crystal	space group	theory	B0 [GPa]
tetragonal BN2Zr4	P4122, #91	r2SCAN meta-GGA	172
triclinic B2H2K2O18P4Y2	P-1, #2	r2SCAN meta-GGA	45
cubic O8SiSn6	F-43m, #216	r²SCAN+rVV10	46
alpha-B3GdO6	-	r2SCAN meta-GGA	133
Sc2Ir3Al	Cmmm	r2SCAN meta-GGA	200
cubic MoRuV2	Fm-3m, #225	GGA-PBEsol	265
orthorhombic AsO5P	P212121, #19	r2SCAN meta-GGA	120
quaternary Heusler CoFeSiV	-	r2SCAN meta-GGA	242
tetragonal LaMn2Si2	I4/mmm, #139	r2SCAN meta-GGA	87
orthorhombic Al7Ti3	Cmmm, #65	r2SCAN meta-GGA	117
La6InSi2	Immm	r2SCAN meta-GGA	42
rhombohedral Cu3Dy4Ga	R-3m, #166	r2SCAN meta-GGA	76
monoclinic AlBaCaF7	P2/c, #13	r²SCAN+rVV10	74
cubic InMg3N	Pm-3m, #221	r2SCAN meta-GGA	77
monoclinic BiIn3Se	P21/m, #11	r²SCAN+rVV10	28
La3ZnO	Imma	r²SCAN+rVV10	68